Calculated properties

EAM (force field) predicts that Ti3Cu4 (I4/mmm) (+1.5% uniaxial strain along [110], other dimensions held) (remark: doubtful: it relaxed to a cell whose proportions differ from the given one's by over 8%) has a strain energy E_s of 1.924 meV atom⁻¹ and a uniaxial normal stress (compression negative) of 2.781 GPa.

r²SCAN gives CaRh3Ge2 (P6/mmm) (-3% uniaxial strain along [0001]) (remark: doubtful) a strain energy E_s of 12.03 meV atom⁻¹.

r2SCAN+D3(BJ) gives BiAs7S12 (Pm) (-1.6% biaxial strain in the (010) plane) a strain energy E_s of 1.533 meV atom⁻¹ and a mean in-plane stress σ_∥ (positive = tensile) of -0.718 GPa.

r²SCAN predicts that Y4Hf3 intermetallic (I4/mmm) (+3% biaxial strain in the (001) plane) has a strain energy E_s of 7.906 meV atom⁻¹ and a mean in-plane stress σ_∥ (positive = tensile) of 1.257 GPa.